Within DFT-r2SCAN, the Zr4NbTe4(310) surface in I4/m, #87 (Te termination above Zr, Te and Zr) is found to have an isotropic surface stress f (tensile positive) of -0.3 N/m.
Within DFT-r2SCAN, the (001) surface of Ba2ScO4 in I4/mmm (ending in O over Ba) is found to have an isotropic surface stress f (tensile positive) of 1.4 N/m.
Within DFT-r2SCAN, the Ba2ZrTaO6(100) surface in Fm-3m, #225 (a half layer of Ba2O2 termination above ZrTaO4) is found to have an isotropic surface stress f (tensile positive) of 2.8 N/m.
The (001) surface of Ba4WN4Cl2 in P21/m (ending in Ba over Cl) was studied in r2SCAN+rVV10, where its isotropic surface stress f (tensile positive) equals 0.3 N/m.
Within r2SCAN+rVV10, the YScTe3(10-2) surface in P2_1/m, #11 (Te termination above YTe, Sc and Te) is found to have an isotropic surface stress f (tensile positive) of 0.4 N/m.
the YCoIn5(112) surface in P4/mmm, #123 (2 In termination above YCoIn) was studied in DFT-r2SCAN, where its isotropic surface stress f (tensile positive) equals 2.1 N/m.
the Sr5As4(100) surface in Cmce, #64 (As termination above 2 Sr) was studied in r2SCAN+rVV10, where its isotropic surface stress f (tensile positive) equals 0.2 N/m.
Within DFT-r2SCAN, the (10-10) surface of BaGe3 in P63/mmc (ending in Ba over Ge) is found to have an isotropic surface stress f (tensile positive) of 1.0 N/m.
Within DFT-r2SCAN, the (101) surface of DyRh2Ge2 in I4/mmm (ending in half a plane of Dy over Rh) is found to have an isotropic surface stress f (tensile positive) of 0.1 N/m.
Within DFT-r2SCAN, the CoAlSi(010) surface in P2_1/m, #11 (CoAlSi termination above CoAlSi) is found to have an isotropic surface stress f (tensile positive) of 2.9 N/m.
The (110) surface of MgNb2O4 in Pbcm (ending in Nb2O over 3 O) was studied in DFT-r2SCAN, where its isotropic surface stress f (tensile positive) equals 3.1 N/m.
The (110) surface of FeV2S4 in C2/m (ending in S over V) was studied in DFT-r2SCAN, where its isotropic surface stress f (tensile positive) equals 0.8 N/m.